DFT results

Mo₄ZnInC₂ in P6̄m2, hexagonal by optB88-vdW -> near-Fermi-level density of states (DOS, window half-width ≈ 0.2 eV) 0.583 states/eV per atom
Cu₂CdSiSe₄ in Pmn2₁, orthorhombic, +2% uniaxial strain along [010] by DFT-HSE06 -> volume 23.0 Å³ per atom
Pd2InSn in P4/mmm by DFT-PBEsol -> lowest zone-center optical phonon frequency (negative if imaginary) 81.50 cm⁻¹
Rh5Zn in P4/mmm by DFT-r2SCAN -> near-Fermi-level density of states (DOS, window half-width ≈ 0.2 eV) 1.210 states/eV per atom
Pd5Tl in Cmmm by PET-OMat-S (machine-learned potential) (remark: without LO-TO splitting) -> maximum zone-center phonon frequency (no LO-TO splitting) 183 cm⁻¹
Rb2AuH5 in I4mm by GW (G0W0@r2SCAN) -> computed minimum direct band gap 3.766 eV
Hf₅Co₃ in P4/mmm, tetragonal by DFT-r2SCAN -> formation energy per atom -0.28 eV atom⁻¹
Zn₂Ga₃AlO₈ in R3̄m, rhombohedral by DFT-PBEsol -> Debye temperature from elastic constants 595.1 K
Cd3Zn2S3Se2 in R3m by r2SCAN+D3(BJ)-ATM -> average electron effective mass 0.14 m_0
SrLaAu2P2 in P-3m1, -3.6% uniaxial strain along [11-20], other dimensions held by DFT-HSE06 -> computed energy gap 0.00 eV
Mo₆GaSi in Pm3̄, cubic by PET-MAD-S 1.6 (machine-learned potential) -> bulk modulus B 197 GPa
Ca₃MgSe₄ in P4̄3m, cubic by GW (G0W0@r2SCAN) -> computed energy gap 4.42 eV
ordered Ba₀.₅Sr₀.₅Te in R3̄m, rhombohedral, +3% uniaxial strain along [11-20], other dimensions held by SG4 -> lowest zone-center optical phonon frequency (negative if imaginary) 73.56 cm⁻¹, average high-frequency dielectric constant 6.274, static refractive index n(0) averaged over directions 2.505
ZnIn₂GeN₄ in I4̄2m, tetragonal by MACE-MPA-0+D3(BJ) (machine-learned potential) (remark: without LO-TO splitting) -> maximum zone-center phonon frequency (no LO-TO splitting) 677 cm⁻¹
VRh in Cmmm by DFT (LDA) -> near-Fermi-level density of states (DOS, window half-width ≈ 0.2 eV) 0.811 states/eV per atom, mean Fermi velocity ⟨v_F⟩ 2.820 10⁵ m/s
ordered Sn₀.₅Ge₁.₅O₃ in R3, rhombohedral by rVV10 -> volume 14.7 Å³ per atom